Computed values

Compound  Symmetry  Case  Functional  Remark  Result
HfZrO4  Pc  W on Hf's site, polar orthorhombic phase, Hf and Zr in alternate (001) planes, charge -2, spin 1, about C1 symmetry, nucleus: O with 1 Hf at 2.03 Å, 2 Zr at 2.08 to 2.81 Å and 1 W at 2.10 Å, 2.1 Å from the atom with the most spin  hybrid DFT (HSE06)  this charge is never the stable one  principal ¹⁷O hyperfine value (smallest in size) -0.85 MHz; principal ¹⁷O hyperfine value (middle in size) 1.17 MHz; principal ¹⁷O hyperfine value (largest in size) 7.67 MHz; core-polarization part of the isotropic ¹⁷O hyperfine coupling 1.46 MHz
hydroxylated (001) face of monoclinic-phase HfO₂ bearing 7.6 bridging OH groups per square nanometer  -  surface Hf atom (bonded to 6 O, and to Cl of the adsorbate; 1.1 Å below the adsorbate-free surface's top heavy atom; Hf-O 1.96 to 2.26 Å, Hf-adsorbate Cl 2.83 Å) beside intact adsorbed SiCl4, surface coverage 0.95 nm⁻²  r2SCAN on r2SCAN+rVV10 geometries  -  Bader charge of Hf (ground state) 2.62 e; Bader charge of Hf (with the core hole, counting its charge) 2.76 e
SrZrO₃ (perovskite, 8 f.u.) with 1 Al-for-Zr and 1 Ta-for-Zr substitutions  -  minimum-energy configuration among those sampled, fully optimized, P1̄ symmetry, a ≤ b ≤ c in pseudocubic notation  DFT (PBEsol)  the same calculation in PBEsol on the r2SCAN+rVV10 structure missed its lab check  optical permittivity along a 4.63; optical permittivity along b 4.63; optical permittivity along c 4.65
reaction Si3H8* → SiH3SiH2* + SiH3* on Ni-terminated δ-Ni2Si(100) (axes b < a < c) precovered with 5.7 CO per nm²  -  slab cell with a surface area of 1.05 nm²  r2SCAN+rVV10//rev-vdW-DF2  the same calculation in rev-vdW-DF2 missed its lab check on clean surfaces' barriers; the layer rearranges into a higher form than its reference, and a lower one may exist; the barrier may be too high, as the path starts above the reactants' lowest state  reverse activation barrier from the separately adsorbed products 2.39 eV
gaseous Cr(C2H4)(CO)4  -  name: tetracarbonyl(ethylene)chromium  ωB97X-D3(BJ)  -  shortest Cr-C distance (center to ligand) 1.837 Å; longest Cr-C distance (center to ligand) 2.195 Å; smallest C-Cr-C angle 85 degrees; largest C-Cr-C angle 168 degrees; smallest C-Cr-C2H4 angle 96 degrees; largest C-Cr-C2H4 angle 159 degrees
zinc blende indium(III) phosphide  F4̄3m, No. 216  Hᵢ-P_{In} associate, charge +1, C3v symmetry, local vibrational mode: the 6th highest of 9 found about its light atoms, mostly of atoms other than the defect's H and P, 2-fold degenerate, in a phonon gap  DFT (r2SCAN)  further local modes may be missing  share of the mode's kinetic energy (on a P 2.27 Å from the defect's P, the highest in share of 3 such) 0.28; share of the mode's kinetic energy (on a P 2.27 Å from the defect's P, the 2nd highest in share of 3 such) 0.22; share of the mode's kinetic energy (on a P 2.27 Å from the defect's P, the 3rd highest in share of 3 such) 0.21
all-amorphous Al₂O₃-on-InGaZnO₄ stack  -  Al atom (bonded to 3 O at 1.70 to 1.78 Å and 1 F at 1.76 Å; bonded to the added F; 2.0 Å into the amorphous Al2O3 from the interface) at an O vacancy with added H and F (charge +2; 0.1 Å into the amorphous Al2O3 from the interface) in a stack  hybrid DFT (HSE06)  one small model of the interface; includes a wider rearrangement of the stack  intrinsic-atomic-orbital (IAO) charge of Al (ground state) 1.39 e
CHNH₂* dissociation to CNH₂* + H* on the RuAl(110) surface exposing both Al and Ru  -  -  harmonic transition-state theory on optB88-vdW//rev-vdW-DF2  the same calculation in rev-vdW-DF2 missed its lab check on barriers  log10 of the forward rate constant in s⁻¹ (200 °C) 9.7; log10 of the forward rate constant in s⁻¹ (300 °C) 10.3; log10 of the forward rate constant in s⁻¹ (400 °C) 10.8; log10 of the backward rate constant in s⁻¹ (300 °C, per site at unit coverages) 2.5